First-principles data

Crystal; Symmetry; Case; Method; Remark; Result
LaNiO₆At; P312, No. 149; neutral Atᵢ center, 27 atoms per supercell; r2SCAN meta-GGA; doubtful; largest displacement of a host atom 0.697 Å
TiCuGeSi; P4/nmm, No. 129; (100) facet, 9.0 Å thick film; HSE06 hybrid DFT; -; calculated energy band gap 0.00 eV
radium telluride; Fm3̄m, No. 225; (001) facet, 10.7 Å thick film; N12-SX; -; calculated energy band gap 2.65 eV
CaSc2In3; P4/mmm; -; PET-OMAD-S (machine-learned potential); -; average volume per atom 23.4 Å³/atom
Nb3Mo3SnGe; R3; neutral N interstitial, 32-atom cell; HSE06 hybrid DFT; -; average DOS within approximately ±0.4 eV of the Fermi level 0.334 states/eV per atom
CaIrNi; C2/m, No. 12; neutral Va_Ir center, 36-atom supercell, referenced to the pure elements; PET-MAD-S 1.6 (machine-learned potential); -; formation energy E_f 1.98 eV
ordered Ba₀.₅Ca₀.₅Mg₂Bi₂; Cmmm, No. 65; -; PBEsol+D3(BJ); doubtful: it includes the strain energy of another functional's geometry; excess enthalpy over a mechanical mixture of I4/mmm BaMg₂Bi₂ and I4/mmm CaMg₂Bi₂ 4.737 meV/atom
Y₃PdNiCuAl₃; P3, No. 143; -; vdW-DF-C09; -; average DOS within approximately ±0.4 eV of the Fermi level 0.706 states/eV per atom
Nb5In; P4/mmm; -; PET-OMat-S (machine-learned potential); -; E_form 0.02 eV per atom
Ca₂Ag; P6̄2m, No. 189; -; HSE06 hybrid DFT; doubtful; average DOS within approximately ±0.2 eV of the Fermi level 0.477 states/eV per atom
Li₃CeSb₂; P3̄m1, No. 164; -; DFT (PBEsol); -; "length of lattice vector a 4.538 Å; unit cell dimension c 7.241 Å"
Cs₄AuBr₃; Cmmm, No. 65; Se_Br center (site 1 of 2), 1 out of 12; HSE06 hybrid DFT; -; "length of lattice vector a 10.38 Å; lattice constant b 14.78 Å; unit cell dimension c 5.252 Å; average distance from the dopant site to its 6 nearest neighbors 3.707 Å; ΔV_atom/V_atom 0.355 %"